First-principles data

Q: What does DFT (PBEsol) give for substitutional Bi on the Sn site (Bi_Sn) (site 3 of 3) in monoclinic ordered Sn0.25Si0.75 in Pm (1 of 6 replaced)?
A: The density of electronic states g(E) within roughly 0.4 eV on either side of the Fermi level is 0.211 states/eV per atom.